[DD-RSH-CAM] zinc-blende GaSb, interstitial B atom (B_i): distance from the B atom to its nearest neighbour, Ga (charge -1) = 2.01 Å